DFT results

At the r²SCAN with HSE06 band edges level, Co on Al's site in InAlP2 (space group P-4m2) (remark: this method missed its lab check) shows a most positive stable charge of 1 e.

At the r²SCAN+rVV10//rev-vdW-DF2 level, the reaction Al(acac)(CH3)* → Al(acac)* + CH3* on Ru(10-11) (acac: acetylacetonate) (remark: the same calculation in rev-vdW-DF2 missed its lab check) shows an activation barrier relative to the adsorbed reactant of 0.89 eV.

At the RPBE level, Co substituting for Ni at the Σ3 (111)[1-10] symmetric tilt grain boundary in CsCl-type NiAl (solute coverage of 1.76 nm⁻²) (remark: not checked against measurements) shows a segregation energy at the most favorable site relative to the corresponding bulk NiAl site, negative if segregating of -0.04 eV.

According to LC-ωPBE-D3(BJ)/SMD//B3LYP-D4 with no outer waters and a literature proton hydration energy, the loss of H⁺ and H2O from the neutral complex [Sr(SO4)(H2O)7] to form [Sr(SO4)(OH)(H2O)5]⁻ in water (ligand, in any protonation state: sulfate) (remark: the same calculation in ωB97M-V/SMD missed its lab check; the method's mean absolute error on like measurements is 4.1 log units) has an acid dissociation exponent at 25 °C of 19.2.

At the transition-state theory with Eckart tunneling on ωB97M-V//ωB97X-D3(BJ) level, the gas-phase protolysis TiCpCl3 + CH3OH → Ti(CH3O)Cl3 + CpH (remark: this method missed its lab check on rates; part of the path wasn't followed, so the barrier may be higher) shows a log10(k∞/k_coll) at 100 °C of -20.6, a log10(k∞/k_coll) at 200 °C of -17.6, a log10(k∞/k_coll) at 300 °C of -15.6 and a log10(k∞/k_coll) at 400 °C of -14.1.

At the PBEsol on HSE06+D3(BJ) geometries level, an S vacancy with added 2 F (charge 0; 0.8 Å into the monolayer MoS2 from the interface; nearest its centre are F at 1.6 Å, S at 2.2 Å and S at 2.3 Å) in a stack of amorphous SiO2/monolayer MoS2 stack (remark: atoms' shifts narrowly missed their lab check; one small model of the interface) shows a S 2p ΔBE due to the defect (initial state, single atom, r = 3.3 Å from the defect centre) of 0.19 eV, a S 2p ΔBE due to the defect (initial state, single atom, r = 3.5 Å from the defect centre) of 0.16 eV, an O 1s ΔBE due to the defect (initial state, single atom, r = 3.7 Å from the defect centre) of -0.38 eV, a Mo 3d ΔBE due to the defect (initial state, single atom, r = 3.8 Å from the defect centre) of 0.43 eV, an O 1s ΔBE due to the defect (initial state, single atom, r = 4.0 Å from the defect centre) of -2.26 eV and a S 2p ΔBE due to the defect (initial state, single atom, r = 4.0 Å from the defect centre) of 0.15 eV.

According to rev-vdW-DF2, MoO(OH)I2(ads) → MoO2I2(ads) + H(ads) on the Mo(111) surface (remark: this method missed its lab check) has an activation barrier relative to the adsorbed reactant of 1.17 eV.

According to DFT-r2SCAN, a P–C defect pair (P_{Si}–C_{Si}) in 3C-silicon carbide (space group F-43m) (3C polytype, charge +1, Cs symmetry, atom: the defect's C, with 4 C as neighbours) has a largest wavenumber from the one-atom partial Hessian (rest of the lattice frozen) of 703 cm-1, an Einstein wavenumber along the intermediate principal axis (all other atoms fixed) of 693 cm-1 and a ν̃_E (softest axis, all other atoms fixed) of 653 cm-1.

According to r²SCAN molecular dynamics, the recoil ejection of O from the surface of bare anatase TiO2(001) (single trajectory, O bonded to 2 Ti atoms of the slab and 0.01 Å lower than the highest atom, given 10.17 eV of kinetic energy along the outward normal, 1.28 nm² supercell, T = 0 K) has a restoring force on O at 59.25 fs of 0.57 eV/Å and a restoring force on O at 73.99 fs of 0.18 eV/Å.

According to HSE06 on r²SCAN geometries, a Ga atom (bonded to 4 O; 3.85 Å from the defect) (the lower in coupling of 2 such) at an O vacancy holding two H (charge +2; as one H on metal and a hydroxyl; the missing O was bonded to 2 Ga and 1 Zn; nearest metals Zn at 1.7 Å, Ga at 1.8 Å, Ga at 3.0 Å, Ga at 3.1 Å and Ga at 3.6 Å) in a-Ga-Zn-O (cation ratio Ga:Zn = 1:1) (remark: such values missed their lab check; a learned potential made the glass; includes a lasting rearrangement of the glass; the sign means little, as η is near 1) has a ⁷¹Ga quadrupolar coupling constant C_Q of 8.7 MHz.

At the rev-vdW-DF2 level, TaF5 adsorbed on Al-terminated Al3Ta(110) precovered with 15.1 F per nm² (1.4 nm² cell) (remark: this method missed its lab check on clean surfaces; the surface itself rearranges; the layer rearranges into a lower form than its reference; an adsorbed state may be short-lived; the layer has a lower arrangement that the search missed; the search may have missed a lower arrangement of the layer; may include a further rebuilding of the surface) shows an adsorption energy ΔE_ads (exothermic negative) of -0.27 eV.

At the r²SCAN+rVV10 on rescaled r²SCAN geometries level, interstitial O in hexagonal hafnium diboride (space group P6/mmm) (in equilibrium with H2O and H2 at 1 bar each, compound phases excluded) (remark: not checked against measurements) shows a log10 of the oxygen solubility (atoms per host atom) at 100 °C of -57.9, a log10 of the oxygen solubility (atoms per host atom) at 400 °C of -33.2 and a log10 of the oxygen solubility (atoms per host atom) at 800 °C of -21.6.

According to optB88-vdW//rev-vdW-DF2, the reaction Ru(acac)(CO)* → Ru(CO)* + acac* on Al/Ru-terminated RuAl(110) (acac: acetylacetonate) (remark: this method puts whole depositions too far uphill) has a reaction energy for separately adsorbed reactants and products of 0.42 eV.

According to r²SCAN+rVV10, the band of the symmetric Si-C stretch of CH3 bonded to Si (mixed with the symmetric Si-O stretch of O bonded to two Si; one mode per cell) at the reacting site before the step O-SiMe3* + GaMe3 → O-GaMe2* + SiMe4 (earlier: SiMe3(NMe2) binds at O-H and loses NMe2 as HNMe2) on α-cristobalite SiO2(101) surface with 4.9 single silanol groups per nm² (1.6 nm² surface cell) (remark: such values missed their lab check in r2SCAN+rVV10; less sure, as it couples to atoms that were held) has a vibrational frequency in the harmonic approximation of 600 cm-1 and a vibrational wavenumber in the harmonic approximation with hydrogen exchanged for deuterium of 545 cm-1.

According to ωB97M-V/C-PCM//B3LYP-D4, Si–Si bond rupture in aqueous medium with F⁻ as the etching species (silicon represented by the cluster SiF3–SiH2F) (3 additional explicit water molecules, 1 M etchant, associative mechanism) (remark: this method missed its lab check; the change with temperature is unreliable; rough, as its top isn't a saddle) has a log10(k_Eyring/s⁻¹) per bond at 80 °C with 1 mol/L etchant of 1.0.

At the DFT-r2SCAN level, Si substituting for Co at the coincidence interface of B20 CoSi(001) with Ti(0001) (one antisite atom per 1.15 nm², matched at 6:15 surface cells, rotated by 0°, Ti strained by 3.4% and -0.5%) (remark: this method missed its lab check; an idealized interface, with no sites tried inside the Ti; the partner has distorted; r2SCAN probably overstates its magnetism; a lower, rearranged form isn't counted; may not be fully relaxed; the host has moments that may be an artifact; the interface was relaxed in a higher electronic state; the conductor would break within itself first) shows a Rice–Wang ΔW_sep per antisite atom, antisite on the Ti fracture surface, negative means embrittling of -1.02 eV and a change in the work of separation per area (antisite atom on the Ti fracture surface) of -0.14 J/m².

According to HSE06 ΔSCF on r²SCAN+rVV10 geometries, a Mo atom (bonded to 2 O and 2 Cl, and to O of the surface) of intact adsorbed MoO2Cl2 on hydroxylated m-HfO2(001) slab with 7.6 bridge-bonded OH per nm² of surface (adsorbed at an areal density of 0.95/nm²) (remark: not checked against measurements; less sure, as electrons probably drifted into a level that the hole pulls down; less sure for a transition metal in a compound) has a Mo 3d5/2 XPS chemical shift vs. Mo bonded to 2 O and 2 Cl in MoO2Cl2 vapor of -1.54 eV.

At the transition-state theory on r²SCAN+rVV10 with PBEsol's prefactor level, the Fe monomer at an A step (square microfacet) on Pd(111) (remark: this method missed its lab check on barriers; the adatom is metastable, as it's lower once it enters or rearranges the surface; the slab's magnetism may be an artefact) shows a rate constant k(25 °C) per path for terrace hops of 3e+10 s⁻¹ and a rate constant k(100 °C) per path for terrace hops of 7.6e+10 s⁻¹.

According to PBEsol on r²SCAN+rVV10 geometries, an unsupported (001) nanosheet comprising 6 cationic layers of orthorhombic Pca21-ZrO2 (c as the polar axis, per 1×2 cell of area 53 Å²: 2 La replacing Zr in the innermost layers, 1 O missing, negative surface decorated with 2 H⁺ and positive surface with as many OH⁻) (remark: not checked against measurements; the doped film is only metastable; includes a rearrangement of a face; sensitive to the arrangement of H; its sign can depend on which middle layer the dopants took) has a change in the vacuum level difference across the slab relative to the undoped slab (positively polarised face minus negatively polarised face) of -1.37 eV.

According to ωB97M-V//r²SCAN+rVV10, PH3 at the mono-F-terminated Si(111) surface, one F per topmost Si (molecularly adsorbed at 0.87 per nm²) (remark: not checked against measurements; an idealized termination) has an adsorbate binding energy Eb (more negative = stronger binding) of -0.24 eV.

At the optB88-vdW//rev-vdW-DF2 level, the reaction Ir(EtCp)(chd)(g) + 39/4 O2(g) → Ir(s) + C6H6(g) + 7 CO2(g) + 11/2 H2O(g) (chd: 1,3-cyclohexadiene) (remark: this method missed its lab check, putting depositions too far uphill) shows a ΔEel for the reaction of -41.32 eV, a reaction free energy at 200 °C with each gas at 1 bar of -42.90 eV, a reaction free energy at 300 °C with each gas at 1 bar of -43.26 eV and a reaction free energy at 400 °C with each gas at 1 bar of -43.64 eV.

According to DD-PBE0, a substitutional fluorine impurity (F_O) in an amorphous oxide of Ga and Zn in the atomic ratio 1:2 (remark: a learned potential made the glass; not checked against measurements) has a standard deviation σ of the site-resolved reaction energies for filling oxygen vacancies of charge 0 from ½F2 to give defects of charge +1 with the Fermi level at the bottom of the conduction band of 0.39 eV and a standard deviation σ of the site-resolved reaction energies for filling oxygen vacancies of charge +2 from ½F2 to give defects of charge +1 with the Fermi level at the bottom of the conduction band of 0.43 eV.

At the r²SCAN-D4/SMD//B3LYP-D4 level, the aqueous cleavage of the Si-Si bond of SiH3-SiH3 (a cluster model of silicon) by F⁻ (no further explicit waters, etchant at 1 mol/L, associative path) (remark: this method missed its lab check; the change with temperature is unreliable; rough, as its top isn't a saddle; with so few waters the barrier may be far off) shows a log10(k_Eyring/s⁻¹) per bond at 80 °C with 1 mol/L etchant of 6.8.

According to RPBE//rev-vdW-DF2, the reaction Cu(hfac)(cod)* → Cu(cyclo[CCH2CH2CHCHCH2CH2CH])(hfac)* + H* on Al-terminated θ-CuAl2(001) precovered with 13.7 H per nm² (1.83 nm² cell, cod: 1,5-cyclooctadiene, hfac: hexafluoroacetylacetonate) (remark: the barrier may be too high, as the path starts above the reactants' lowest state; the surface itself rearranges; the layer rearranges into a higher form than its reference, and a lower one may exist; may include a further rebuilding of the surface; a lower path, on which other bonds change too, may exist; any barrier to entering the layer is left out) has a transition-state level on the energy profile, with the gas-phase reactant as zero of 2.68 eV.